{"formula": "clean Si(001)-2×1 with one As atom at the nearest top-layer site of the same type, not bonded to the site", "case": "reaction Si2H6(g) → Si2H5* + H* (dissociative adsorption) at the two atoms of one dimer (bare Si and bare Si), surface supercell of 2.36 nm²", "xc": "transition-state theory on RPBE//r2SCAN+rVV10", "remark": "r2SCAN+rVV10 missed its lab check on barriers", "log10 of the reaction rate per free site in s⁻¹ from the gas at 1 Torr and 400 °C": -1.7, "log10 of the reaction rate per free site in s⁻¹ from the gas at 1 Torr and 600 °C": -1.0, "log10 of the reaction rate per free site in s⁻¹ from the gas at 1 Torr and 800 °C": -0.5, "log10 of the reaction rate per free site in s⁻¹ from the gas at 1 Torr and 1000 °C": -0.2}
{"formula": "O segregant at the Ti-terminated Cu(111)/TiN(111) coincidence interface", "case": "interfacial solute density of one atom per 0.66 nm², 4:3 surface cells in coincidence at 30°, TiN side strained by -2.4% and -2.4%", "xc": "RPBE", "remark": "the same calculation in r2SCAN missed its lab check; an idealized interface, with no sites tried inside the TiN; the conductor would break within itself first", "Rice-Wang strengthening energy per solute atom (positive = strengthening, negative = embrittling), solute remaining on the TiN surface [eV]": -2.58}
{"formula": "freestanding (101)-oriented rutile TiO2 (P42/mnm) film 6 cation layers thick", "case": "(2×1) surface cell of 50 Å², 1 NH3 adsorbed per side", "xc": "r2SCAN+rVV10", "remark": "not checked against measurements", "mean NH3–cation bond distance for surface NH3 with 1 cation neighbour [Å]": 2.19, "mean QTAIM charge of surface NH3 with 1 nearest-neighbour cation [e]": 0.10, "average bond length d_avg of surface O coordinated to 2 metal atoms [Å]": 1.85, "average Bader charge of surface O_2c [e]": -1.12, "average bond length d_avg of surface O coordinated to 3 metal atoms [Å]": 2.01, "average Bader charge of surface O_3c [e]": -1.21}
{"formula": "bare α-quartz SiO2(0001), closed by siloxane bridges", "case": "reaction HfCl4 → HfCl3* + Cl* (dissociative adsorption), surface supercell of 1.44 nm²", "xc": "r2SCAN+rVV10", "remark": "may be largely strain", "zero-point vibrational energy (ZPVE) correction to the reaction energy of the product relative to the separated reactants [eV]": -0.01}
{"formula": "gas-phase reaction P(NMe2)3 → PH(NMe2)2 + MeN=CH2", "xc": "ωB97M(2)//PBE0-D3(BJ)", "remark": "not checked against measurements", "single-step enthalpy barrier at 298 K [kJ/mol]": 271.7}
{"formula": "single Cu adatom on the Co(0001) surface alloy with 25 at.% Sb in the outermost layer", "xc": "RPBE", "remark": "the added element's arrangement is assumed", "ΔE for adatom–surface atom exchange [eV]": -0.426}
{"formula": "B3-type ZnO with Ca at 50% cation-site occupancy", "case": "fully relaxed, single Zn24Ca24O48 SQS", "xc": "r2SCAN+rVV10", "remark": "the same calculation in HSE06 missed its lab check", "computed E_gap (counting any defect levels) [eV]": 2.38}
{"formula": "two-atom system of uncharged Ar and Mn in free space", "case": "lowest electronic state found, unrestricted calculation", "xc": "scalar-relativistic r2SCAN", "expectation value of S² at a separation of 1.1 Å": 3.76, "expectation value of S² at a separation of 1.2 Å": 3.76, "expectation value of S² at a separation of 1.3 Å": 3.76, "expectation value of S² at a separation of 1.4 Å": 3.76, "expectation value of S² at a separation of 1.5 Å": 3.77, "expectation value of S² at a separation of 1.6 Å": 8.78}
{"formula": "a-InGaZnO (In:Ga:Zn = 1:2:1)", "case": "Ga atom (neighbours O at 1.81, 1.84, 1.86 and 1.89 Å; nearest metal Ga at 3.01 Å; 3.99 Å from the defect) at an O vacancy (charge +1; the missing O was bonded to 3 Ga; nearest metals Ga at 1.7 Å, Ga at 1.9 Å, Ga at 2.6 Å, Ga at 3.4 Å and Zn at 3.4 Å)", "xc": "DFT (r2SCAN)", "remark": "not checked against measurements; a learned potential made the glass; this method's Ga and In couplings were 30 to 70% too small in two measured radicals; the isotropic part lacks core polarization; this form is never the stable one in HSE06", "⁶⁹Ga isotropic hyperfine coupling constant [MHz]": -16.4, "smallest-magnitude ⁶⁹Ga A-tensor principal value [MHz]": -15.7, "principal value of A(⁶⁹Ga) with the second-largest magnitude [MHz]": -16.5, "largest-magnitude principal value of the ⁶⁹Ga hyperfine tensor [MHz]": -17.1}
{"formula": "bulk Al2O3", "sg": "R-3c", "case": "etch reaction 1/2 Al2O3(s) + 3 HCl(g) + 2 pyridine(g) → AlCl3(py)2(g) + 1.5 H2O(g) (py = pyridine)", "xc": "HSE06-D3(BJ)//r2SCAN+rVV10", "remark": "only r2SCAN+rVV10 has a lab check's verdict", "overall reaction energy, normalized per atom removed [eV]": -0.95}
{"formula": "amorphous InGaZnO4", "case": "O atom (bonded to 2 Ga and 2 Zn; to 1 In, 1 Ga and 2 Zn without the defect; 2.13 Å from the defect) at an O vacancy (charge +2; the missing O was bonded to 2 Ga and 1 Zn; nearest metals Zn at 1.6 Å, Ga at 2.3 Å, Ga at 2.3 Å, Ga at 2.6 Å and Ga at 3.2 Å)", "xc": "DFT (r2SCAN)", "remark": "such values missed their lab check; a learned potential made the glass; the sign means little, as η is near 1", "¹⁷O quadrupolar coupling constant C_Q [MHz]": -2.57, "asymmetry parameter of the nuclear quadrupole interaction": 0.93}
{"formula": "orthorhombic KHg2", "sg": "Imma", "case": "r2SCAN-optimized geometry with lattice parameters a < b < c", "xc": "LAK", "ρ₀λ product along a (constant mean free path approximation) [×10⁻¹⁶ Ω m²]": 18.2, "resistivity–mean free path product for transport along b, constant-λ approximation [×10⁻¹⁶ Ω m²]": 16.0, "ρλ along the c axis at constant λ [×10⁻¹⁶ Ω m²]": 21.5, "product of bulk resistivity and electron mean free path ρ0λ (constant λ, conductivity averaged over directions) [×10⁻¹⁶ Ω m²]": 18.3}
{"formula": "hydroxylated monoclinic HfO2(001), with 7.6 bridging OH per nm²", "case": "reaction O-Hf(NEtMe)3* + H2O → O-Hf(NEtMe)2(OH)* + HNEtMe (co-reactant's ligand exchange; following O-H* + Hf(NEtMe)4 → O-Hf(NEtMe)3* + HNEtMe; the grafted Hf is bonded to two O and one OH of the surface), 1.06 nm² cell", "xc": "transition-state theory on r2SCAN+rVV10", "remark": "this method missed its lab check on barriers; a higher saddle may lie on the way; the barrier may be largely the molecule's release from another site", "log₁₀ of the first-order rate constant for reaction from the adsorbed state, in s⁻¹, at 400 °C": 6.6}
{"formula": "gas-phase dissociation AlMeBr2⁺ → AlBr2⁺ + CH3", "xc": "ωB97M-V//ωB97X-D3(BJ)", "remark": "not checked against measurements", "energy of dissociation at 0 K [eV]": 1.07}
{"formula": "bare Ru(0001)", "case": "band of the rock of CH2 bonded to C and three Ru (one mode per cell) at the reacting site before the step Et* + H* → C2H6 (earlier: C2H6 dissociates at a bond to H), 1.0 nm² cell", "xc": "r2SCAN+rVV10", "remark": "such values missed their lab check in r2SCAN+rVV10", "ω_harm [cm-1]": 622, "harmonic wavenumber after deuteration (H → D) [cm-1]": 470}
{"formula": "cubic iridium", "sg": "Fm-3m", "case": "vacancy", "xc": "DFT (r2SCAN)", "remark": "this method missed its lab check on diffusion in compounds, but not in pure metals", "E_form [eV]": 1.64}
{"formula": "gas-phase dissociation Bi(OMe)2 → Bi(OMe) + OCH3", "xc": "CCSD(T)//ωB97X-D3(BJ)", "remark": "not checked against measurements", "BDE(0 K) [eV]": 2.23}
{"formula": "Re(0001) with 3.8 Br/nm² on the terrace", "case": "etch step *ReBr + *Br → ReBr2(g) (the Re is an adatom, and takes Br from the terrace), cell area 1.05 nm²", "xc": "RPBE//r2SCAN+rVV10", "remark": "not checked against measurements", "ΔE_rxn (to adsorbed products) [eV]": 0.30, "energy of reaction forming the adsorbed product, lowest-energy structure found [eV]": 0.07}
{"formula": "amorphous Al2O3 sandwiched between TiN(001) electrodes with 5.2 additional O atoms/nm²", "case": "H on O's site (1.8 Å into the amorphous Al2O3 from the electrode's outer plane; nearest its centre are H at 0.0 Å, Al at 1.7 Å and Ti at 2.0 Å) in a stack", "xc": "PBEsol on r2SCAN geometries", "remark": "atoms' shifts narrowly missed their lab check; one small model of the interface; the stack has a lower, rebuilt form", "defect-induced Ti 2p core-level binding-energy shift without final-state effects, for an individual atom 3.4 Å from the defect centre [eV]": -0.02, "defect-induced Ti 2p core-level binding-energy shift without final-state effects, for an individual atom 3.5 Å from the defect centre [eV]": 0.12}
{"formula": "tetragonal Zr5Te4", "sg": "I4/m", "case": "structure optimized with r2SCAN", "xc": "PBEsol + Boltzmann transport with a constant mean free path", "remark": "the same calculation in r2SCAN missed its lab check", "Hall carrier concentration nH at 295 K (from the magnitude of the mean RH) [×10²² cm⁻³]": 2.88, "295 K Hall mobility per nm of MFP [cm²/(V s)]": 0.849}
{"formula": "Ni5Al3", "sg": "Cmmm", "case": "off-center O on Al's site, the 2b Al site, with the a axis shorter than b", "xc": "RPBE", "remark": "not checked against measurements", "relative formation energy of O (most stable site = 0) under extreme Ni-rich conditions, at which a native defect forms at no energy cost [eV]": 0.97, "relative formation energy of O (most stable site = 0) under extreme Al-rich conditions, at which a native defect forms at no energy cost [eV]": 1.83, "ΔEf relative to the most stable O site (midpoint chemical potentials) [eV]": 1.40}
{"formula": "Te(OH)⁺ → Te⁺ + OH (gas phase)", "xc": "ωB97M-V//ωB97X-D3(BJ)", "remark": "not checked against measurements", "energy of dissociation at 0 K [eV]": 2.99}
{"formula": "the reaction AlHI2* → AlHI* + I* on Al/Ir-terminated IrAl(110)", "xc": "r2SCAN+rVV10//rev-vdW-DF2", "remark": "the same calculation in rev-vdW-DF2 missed its lab check; a bond is so stretched that an adsorbate may be little more than its pieces; the barrier may be too low, as DFT didn't follow the whole path", "forward activation barrier from the adsorbed reactant [eV]": 0.27}
{"formula": "homonuclear pair of neutral copper atoms in isolation", "case": "lowest potential curve found, separated-atom asymptote set to zero", "xc": "scalar-relativistic Hartree-Fock", "remark": "not checked against measurements", "interaction energy at a separation of 2 Å [eV]": 0.571}
{"formula": "gaseous Zn(OH)(iPr-amd)⁺", "case": "doublet, cation of: (N,N'-diisopropylacetamidinato)(hydroxo)zinc", "xc": "ωB97X-D3(BJ)", "r(Zn-O) [Å]": 1.767, "shortest center-to-ligand Zn-N distance [Å]": 2.058, "max. central atom-ligand distance d(Zn-N) [Å]": 2.088, "nitrogen–zinc–nitrogen angle [degrees]": 63, "θ_min(N–Zn–O) [degrees]": 137, "largest N–Zn–O bond angle [degrees]": 160}
{"formula": "am-In2O3", "case": "O atom (bonded to 3 In; 3.11 Å from the defect) at interstitial H (charge +1; as a hydroxyl; nearest metals In at 2.7 Å, In at 2.8 Å, In at 3.1 Å, In at 3.2 Å and In at 3.2 Å)", "xc": "HSE06 on r2SCAN geometries", "remark": "such values missed their lab check; a learned potential made the glass; includes a lasting rearrangement of the glass", "¹⁷O quadrupolar coupling constant C_Q [MHz]": 4.52}
{"formula": "amorphous ternary oxide containing indium and gallium in a mole ratio of 1 to 5", "case": "Ga atom (bonded to 4 O; 3.02 Å from the defect) at interstitial H (charge -1; as a hydroxyl; nearest metals Ga at 2.4 Å, Ga at 2.4 Å, In at 2.5 Å, In at 2.6 Å and Ga at 3.0 Å)", "xc": "LAK on r2SCAN geometries", "remark": "such values missed their lab check; a learned potential made the glass; metals trap two of the electrons, and in HSE06 such forms are almost never as stable as charge +1", "nuclear quadrupole coupling constant C_Q of ⁷¹Ga [MHz]": 34.6}
{"formula": "atomic O adsorbed on Pt(111), with a quarter layer of O in fcc hollows (2×2)", "case": "surface concentration 0.94E14 cm-2", "xc": "r2SCAN+rVV10", "surface deformation energy [eV]": 0.38, "interaction term of the adsorption energy, with adsorbate and surface in their deformed geometries [eV]": -4.01, "change in nonlocal dispersion energy on adsorption [eV]": -0.15, "ΔZPVE upon adsorption [eV]": 0.08, "harmonic wavenumber of the highest-frequency adsorbate mode [cm-1]": 444}
{"formula": "an isolated pair of neutral H and Kr atoms", "case": "lowest electronic state found, relative to the separate atoms", "xc": "scalar-relativistic PBE0", "remark": "not checked against measurements", "interaction energy at a separation of 1.2 Å [eV]": 4.831, "interaction energy at a separation of 1.3 Å [eV]": 3.540, "interaction energy at a separation of 1.4 Å [eV]": 2.625, "interaction energy at a separation of 1.5 Å [eV]": 1.961, "interaction energy at a separation of 1.6 Å [eV]": 1.471, "interaction energy at a separation of 1.8 Å [eV]": 0.836}
{"formula": "gaseous Ru(CO)3(OH2)", "case": "name: aquatricarbonylruthenium", "xc": "ωB97M-V without VV10//ωB97X-D3(BJ)", "remark": "not checked against measurements", "isotropic static electronic polarizability [Å3]": 14.0}
{"formula": "(10-10) surface of AlN with one NH2 group bonded to each outermost aluminum and one hydrogen atom to each outermost nitrogen", "case": "band of the Al-N stretch of NH2 bonded to Al (mixed with the rock of NH2 bonded to Al; motion of the slab's own bonds; the higher in wavenumber of 2 such; one mode per cell) at the reacting site before the step N-H* + Hf(NMe2)4 → N-Hf(NMe2)3* + HNMe2, simulation cell of 0.9 nm²", "xc": "DFT (PBEsol)", "average length of the stretching bonds [Å]": 1.843}
{"formula": "hydrogen transfer to the surface (Si3H8* → SiH3SiHSiH3* + H*) on Si-terminated CoSi2(111) with an initial Si adatom density of 16.1 nm⁻²", "case": "A = 1.12 nm²", "xc": "optB88-vdW//rev-vdW-DF2", "remark": "not checked against measurements", "ΔE_rxn (species adsorbed separately) [eV]": -0.97}